{"formula": "cubic zinc-blende GaN with 16.7% of the cations substituted by Li and 16.7% by Nb", "case": "fully relaxed, single Ga₃₂Li₈Nb₈N₄₈ SQS", "xc": "HSE06 on r2SCAN+rVV10 geometries", "remark": "not checked against measurements", "energy relative to the wurtzite phase [meV per formula unit]": -18.1}
{"formula": "ZnO(0001) (wurtzite, hydroxylated, 5.6 bridging OH/nm²)", "case": "C atom (in C5H15N2Sn; bonded to 3 H and N; one of 4 alike) of the adsorbed product of the step O-H* + SnMe(NMe2)3 → O-SnMe(NMe2)2* + HNMe2, θ = 0.92 nm⁻²", "xc": "r2SCAN ΔSCF on r2SCAN+rVV10 geometries", "remark": "its lab check passed, but had no case like this; the slab has an unscreened polarization field; the slab's own field lowers the top's lines by roughly 0.2 eV against the substrate's; the product may have lower forms", "core-level C 1s binding energy (from the vacuum level of the adsorbate-free surface, calibrated to one measured line) [eV]": 288.92}
{"formula": "RhF₆ on Rh(111) with 9.9 preadsorbed O atoms per nm²", "case": "lateral cell area: 1.01 nm²", "xc": "rev-vdW-DF2", "remark": "the layer rearranges into a higher form than its reference, and a lower one may exist; the search may have missed a lower arrangement of the layer", "net Bader charge on the adsorbate [e]": -1.11, "work function change on adsorption [eV]": 1.47, "highest harmonic wavenumber of the adsorbate [cm-1]": 644}
{"formula": "amorphous In-Zn-O with In:Zn = 1:2", "case": "O atom (bonded to 1 In and 3 Zn; 3.04 Å from the defect) at an O vacancy (charge +2; the missing O was bonded to 1 In and 3 Zn; nearest metals Zn at 2.5 Å, In at 2.8 Å, Zn at 2.9 Å, Zn at 3.0 Å and Zn at 3.1 Å)", "xc": "DFT (r2SCAN)", "remark": "not checked against measurements; a learned potential made the glass; without the cell's charged background, about 0.2 eV higher per unit of positive charge; with the core hole its sign may differ", "initial-state O 1s binding-energy shift (relative to its element's mean in the defect-free film) [eV]": 0.30, "initial-state O 1s binding-energy shift (relative to the same atom without the defect) [eV]": 0.29}
{"formula": "hydroxylated bixbyite In₂O₃(111) with 3.4 bridging OH/nm²", "case": "reaction O-H* + InI3 → O-InI2* + HI (first ligand exchange), lateral cell area of 1.78 nm²", "xc": "rev-vdW-DF2//r2SCAN+rVV10", "remark": "not checked against measurements", "adsorption energy before reaction (negative if bound) [eV]": -2.08, "reaction energy (from the separated reactants to the separated products) [eV]": -0.09, "reaction energy (from the separated reactants to the separated products, at the best site found) [eV]": -0.23}
{"formula": "amorphous Ga-Zn-O with Ga:Zn = 2:1", "case": "O atom (bonded to 2 Ga and 1 Zn; 3.47 Å from the defect) at an O vacancy holding one H (charge +1; as H on metal; the missing O was bonded to 2 Ga and 2 Zn; nearest metals Zn at 1.9 Å, Ga at 1.9 Å, Zn at 2.4 Å, Ga at 2.4 Å and Zn at 3.4 Å)", "xc": "HSE06 on r2SCAN geometries", "remark": "such values missed their lab check; a learned potential made the glass", "quadrupole coupling C_Q of ¹⁷O [MHz]": 5.23}
{"formula": "a free-standing (112) film of 8 cation layers cut from tetragonal (P42/nmc) ZrO2", "case": "indexed on a 3.6 × 3.6 × 5.2 Å cell, with 5 H2O taken up on each face per 37 Å² cell", "xc": "LDA on r2SCAN+rVV10 geometries", "remark": "the same calculation in r2SCAN+rVV10 missed its lab check; the bare film is only metastable; it may have no barrier to the lower form; only metastable", "energy change from the bare film (per H2O taken up, negative if favorable) [eV]": -1.490}
{"formula": "GaN(0001)–Al₂SiO₅ interface structure", "case": "N atom (bonded to 1 Si at 1.78 Å and 3 Ga at 2.00 to 2.01 Å; bonded to the added Si; 1.5 Å into the GaN from the interface at the Ga face (0001) of GaN) at a Ga dangling bond (backed by three N) with Si in place of the Ga (charge +1; spin moment 1 μB; 1.0 Å into the GaN from the interface at the Ga face (0001) of GaN) in a stack", "xc": "r2SCAN ΔSCF on HSE06 geometries", "remark": "atoms' shifts narrowly missed their lab check; one small model of the interface; the mean of any spin-split line", "core-level N 1s binding-energy shift (relative to the same atom without the defect) [eV]": 1.00}
{"formula": "wurtzite GaN", "sg": "P63mc", "case": "In on Ga's site next to a vacancy of N, charge +3, atom: N with 3 Ga at 1.92 to 1.97 Å and 1 In at 2.07 Å, 2.1 Å from the defect", "xc": "DFT (r2SCAN)", "Bader charge of N (ground state) [e]": -1.55, "change in the Bader charge of N (from the perfect crystal) [e]": 0.06}
{"formula": "low-density a-SiO₂", "case": "reaction Si-O + H2 → Si-H + H-O of one molecule with one Si-O bond, one bond selected for low ETS, r = 1.63 Å, CN(attacked Si) = 4 O, CN(leaving O) = 2 Si, θ(Si–O–Si) = 125°", "xc": "r2SCAN+rVV10", "remark": "this method missed its lab check on reaction energies; the glass is a bond-switching model", "free energy of reaction (each gas at 1 bar, 25 °C) [eV]": 1.47, "free energy of reaction (each gas at 1 bar, 400 °C) [eV]": 1.94, "free energy of reaction (each gas at 1 bar, 900 °C) [eV]": 2.57}
{"formula": "interstitial carbon close to the interface of nitridated SiO₂ on the polar faces of 4H-SiC", "case": "0.6 Å into the amorphous SiO2 from interface 2, the C face, (000-1), of 4H-SiC against nitrided SiO2, bonded to 2 C at charge +2, bonded to 1 C + 3 Si at charge -2", "xc": "TASK", "remark": "one site in one model; one charge is only metastable; includes a wider rearrangement of the stack; the defect moves or rebonds away from this site; not converged with the cell's size; its depth differs with its charge; the same calculation in HSE06 missed its lab check", "transition level above valence band of 4H-SiC (+2/+1) [eV]": -1.84}
{"formula": "amorphous In-Ga-O with In:Ga = 2:1", "case": "O atom (bonded to 2 In and 1 Ga at 1.87 to 2.13 Å), quenched, defect-free, sample ID 6", "xc": "r2SCAN with semicore states", "remark": "such values missed their lab check; a learned potential made the glass", "quadrupole coupling C_Q of ¹⁷O [MHz]": 4.90}